DFT results

| Formula | System | Functional | Remark | Result |
|---|---|---|---|---|
| H-covered diamond(001)-2×1 | reaction NH2(g) + H* → NH3(g) (abstraction by a radical) at a surface C atom, 1.01 nm² cell | rev-vdW-DF2//r2SCAN+rVV10 | not checked against measurements | adsorption energy before reaction (negative if bound) -0.18 eV; reaction energy (from the separated reactants to the separated products) -0.28 eV; reaction energy (from the separated reactants to the adsorbed products, before desorption) -0.52 eV; desorption energy of the gaseous product 0.23 eV |
| OH-terminated α-cristobalite SiO$_{2}$(101) with 4.9 OH nm⁻² as single silanols | reaction Al-O-H* + SiMe3(NMe2) → Al-O-SiMe3* + HNMe2 (next cycle's ligand exchange; following O-H* + AlMe3 → O-AlMe2* + CH4 and then O-AlMe2* + H2O → O-AlMe(OH)* + CH4 and then O-AlMe(OH)* + H2O → O-Al(OH)2* + CH4; the grafted Al is bonded to one O and one OH of the surface), periodic cell with a 1.63 nm² cross section | HSE06-D3(BJ)//r2SCAN+rVV10 with a ωB97M-V cluster correction | not checked against measurements; includes a rearrangement of the surface; the starting surface has a lower form | adsorption energy before reaction (negative if bound) -1.31 eV |
| H-terminated Si(100)-(2×1), one H per dimer atom | etch step F2(g) → 2 F (together on a further Si), with the surface's Si-Si and Si-H parted, and Si-H formed (the first reaction of F2 near the Si-Si dimer bond of (*Si)2(*SiH)SiF), lateral cell area of 1.18 nm² | HSE06-D3(BJ)//r2SCAN+rVV10 | not checked against measurements | adsorption energy before reaction (negative if bound) -0.05 eV |
| hydroxylated m-HfO$_{2}$($\bar{1}$11) with 2.3 terminal and 2.3 bridging OH groups per nm² | reaction O-Hf(OtBu)3* + H2O → O-Hf(OH)(OtBu)2* + tBuOH (co-reactant's ligand exchange; following O-H* + Hf(OtBu)4 → O-Hf(OtBu)3* + tBuOH; the grafted Hf is bonded to two O of the surface), 1.31 nm² slab cell | RPBE//r2SCAN+rVV10 | not checked against measurements | adsorption energy before reaction (negative if bound) -0.56 eV; reaction energy (from the separated reactants to the separated products) -1.21 eV; reaction energy (from the separated reactants to the adsorbed products, before desorption) -1.08 eV; desorption energy of the gaseous product -0.13 eV |
| Cl-terminated Si$_{0.5}$Ge$_{0.5}$(100)-(2×1) with one Cl per dimer atom | etch step (*Ge)2SiCl2 + H(g) → (*Ge)SiHCl2 + *Ge• (H• breaking the Si-Ge back bond, from the Si side; once the site has reacted with 1 Cl2), reactant geometry around one Si of the site: r(Si-Cl) = 2.03, 2.09 Å, r(Si-Ge) = 2.37, 2.43 Å, the 2.43 Å bond dissociates, in-plane cell area 1.22 nm² | HSE06-D3(BJ)//r2SCAN+rVV10 with a ωB97M-V cluster correction | not checked against measurements; includes the strain of a crowded layer; one random arrangement of the alloy | adsorption energy before reaction (negative if bound) 0.01 eV; reaction energy (from the separated reactants to the product) -1.72 eV |
| Ge(111) with every top Ge atom bearing a single Br | etch step Cl2(g) → Cl (on a further Br) + Cl (on a further Ge), with the surface's Ge-Br parted, which frees BrCl (the first reaction of Cl2 near the Ge-Ge back bond of (*Ge)3GeBr), lateral cell area of 1.25 nm² | HSE06-D3(BJ)//r2SCAN+rVV10 | not checked against measurements | adsorption energy before reaction (negative if bound) -0.19 eV; reaction energy (from the separated reactants to the product) -0.47 eV |
| hydroxylated anatase TiO2(001), with 4.7 terminal OH per nm² | reaction O-Ti(NMe2)3* + O3 → O-Ti(NMe2)2(NMeCH2-OOOH)* (oxidant's insertion; following O-H* + Ti(NMe2)4 → O-Ti(NMe2)3* + HNMe2; the grafted Ti is bonded to one O of the surface), 1.28 nm² cell | RPBE//r2SCAN+rVV10 | not checked against measurements; an electron probably moves on adsorption; the starting surface has a lower form; the surface has already gained unpaired spins | adsorption energy before reaction (negative if bound) 0.48 eV |
| (0001) face of β-Si$_{3}$N$_{4}$ bearing 6.0 NH$_{2}$ and 6.0 NH per 100 Å² | reaction N-H* + Si3H8 → N-SiH2(SiH3)* + SiH4 (first ligand exchange), periodic cell with a 1.50 nm² cross section | rev-vdW-DF2//r2SCAN+rVV10 | not checked against measurements | adsorption energy before reaction (negative if bound) -0.42 eV; reaction energy (from the separated reactants to the separated products) -0.59 eV; reaction energy (from the separated reactants to the separated products, at the best site found) -0.68 eV; reaction energy (from the separated reactants to the adsorbed products, before desorption) -0.81 eV; desorption energy of the gaseous product 0.21 eV |
| fivefold-coordinated site on the α-AlF$_{3}$ (01$\bar{1}$2) surface | ligand transfer F* + HBr → Br* + HF, which hands Br to a top Al atom (originally bonded to 5 F), lateral cell area of 1.92 nm² | r2SCAN+rVV10 | not checked against measurements | adsorption energy before reaction (negative if bound) -1.02 eV |
| bare Ir(111) surface | reaction WF6 → WF5* + F* (dissociative adsorption), 1.02 nm² slab cell | RPBE//r2SCAN+rVV10 | not checked against measurements | adsorption energy before reaction (negative if bound) 0.34 eV; reaction energy (from the separated reactants to the product) 1.73 eV; reaction energy (from the separated reactants to the product, at the best site found) 1.57 eV |
| amorphous Al2O3 with 7.2 OH per nm² | etch step *Al + *OH + HF(g) → *Al-F + H2O(g) (HF turning OH into H2O), 1.11 nm² cell | r2SCAN+rVV10 | not checked against measurements; one patch of a glass that a learned potential made; other bonds change too; the surface is metastable, as it has a lower form | adsorption energy before reaction (negative if bound) -0.99 eV; reaction energy (from the separated reactants to the separated products) -0.03 eV; reaction energy (from the separated reactants to the adsorbed products, before desorption) -0.86 eV |
| non-crystalline HfF$_{4}$ | ligand transfer F* + HBr → Br* + HF, which hands Br to a top Hf atom (originally bonded to 6 F), lateral cell area of 1.39 nm² | HSE06-D3(BJ)//r2SCAN+rVV10 | not checked against measurements; one site of one small amorphous model | adsorption energy before reaction (negative if bound) -0.47 eV; reaction energy (from the separated reactants to the separated products) 0.06 eV; reaction energy (from the separated reactants to the adsorbed products, before desorption) -0.37 eV; desorption energy of the gaseous product 0.43 eV |